1. silver aluminum gallium sulfide (Ag₃Al₂GaS₆) in P31m: PET-OMAD-S (machine-learned potential) Hill shear modulus 31.03 GPa, E_Hill 82.81 GPa, maximum zone-centre vibrational frequency of the computational cell 418.1 cm^-1, formation energy referenced to the P3m1 phases of AgAlS₂ and AgGaS₂ 0.252 meV per atom, VRH Poisson's ratio 0.334, aggregate compressional wave velocity VP 5.042 km/s